First-principles data

According to r2SCAN meta-GGA, cubic Sc3InO (Pm-3m) has a phonon-limited resistivity at 300 K along the best direction in r2SCAN, with any correction for spin-orbit coupling of 33.13 μΩ cm.
According to r2SCAN meta-GGA, orthorhombic BaNi5Ge3 (Cmcm) has a phonon-limited resistivity at 300 K along the best direction in r2SCAN, with any correction for spin-orbit coupling of 31.60 μΩ cm.
According to r2SCAN meta-GGA, hexagonal Y3Mg2Pd3 (P6_3/mcm) has a phonon-limited resistivity at 300 K along the best direction in r2SCAN, with any correction for spin-orbit coupling of 65.61 μΩ cm.
According to r2SCAN meta-GGA, orthorhombic Er3Rh3Ga8 (Immm) has a phonon-limited resistivity at 300 K along the best direction in r2SCAN, with any correction for spin-orbit coupling of 47.61 μΩ cm.
According to r2SCAN meta-GGA, orthorhombic Ti4AlN2 (Cmcm) has a phonon-limited resistivity at 300 K along the best direction in r2SCAN, with any correction for spin-orbit coupling of 20.68 μΩ cm.
At the r2SCAN meta-GGA level, tetragonal Ba2In7Ge (P-4m2) shows a phonon-limited resistivity at 300 K along the best direction in r2SCAN, with any correction for spin-orbit coupling of 22.95 μΩ cm.
According to r2SCAN meta-GGA, cubic NbNi4Ag (F-43m) (spin-orbit: if heavy) has a phonon-limited resistivity at 300 K along the best direction in r2SCAN, with any correction for spin-orbit coupling of 32.77 μΩ cm, a ratio of the highest to the lowest resistivity by direction in r2SCAN, with any correction for spin-orbit coupling of 1.00, a phonon-limited resistivity at 77 K by Ziman's formula of 4.65 μΩ cm, a rise of the phonon-limited resistivity with temperature at 300 K in r2SCAN, with any correction for spin-orbit coupling of 0.370 % per K, a Drude lifetime of the electrons at 300 K in r2SCAN, with any correction for spin-orbit coupling of 31.6 fs and a plasma energy in r2SCAN, with any correction for spin-orbit coupling of 2.17 eV.
At the r2SCAN meta-GGA level, hexagonal Zr5Ge3 (P6_3/mcm) shows a phonon-limited resistivity at 300 K along the best direction in r2SCAN, with any correction for spin-orbit coupling of 26.56 μΩ cm.
According to r2SCAN meta-GGA, NbRu6Al5 (Immm) has a phonon-limited resistivity at 300 K along the best direction in r2SCAN, with any correction for spin-orbit coupling of 16.56 μΩ cm.
According to r2SCAN meta-GGA, orthorhombic Sc3As2S (Immm) has a phonon-limited resistivity at 300 K along the best direction in r2SCAN, with any correction for spin-orbit coupling of 16.36 μΩ cm.
At the r2SCAN meta-GGA level, monoclinic Sc8As4S3 (C2/m) shows a phonon-limited resistivity at 300 K along the best direction in r2SCAN, with any correction for spin-orbit coupling of 42.42 μΩ cm.
According to r2SCAN meta-GGA, TmSc4Ag5 (P4/mmm) (spin-orbit: if heavy) has a phonon-limited resistivity at 300 K along the best direction in r2SCAN, with any correction for spin-orbit coupling of 21.12 μΩ cm, a ratio of the highest to the lowest resistivity by direction in r2SCAN, with any correction for spin-orbit coupling of 1.19, a phonon-limited resistivity at 77 K by Ziman's formula in r2SCAN, with any correction for spin-orbit coupling of 4.62 μΩ cm, a rise of the phonon-limited resistivity with temperature at 300 K of 0.346 % per K, a Drude lifetime of the electrons at 300 K in r2SCAN, with any correction for spin-orbit coupling of 8.9 fs and a plasma energy in r2SCAN, with any correction for spin-orbit coupling of 4.97 eV.